We ran HSE06 on Br₅CdIInRb [P1, No. 1] (remark: doubtful: the cell and its end members may not have kept one structure) and found that its energy of mixing from RbCdInBr6 and RbCdInI6 in the P312 structure is -0.171 meV/atom.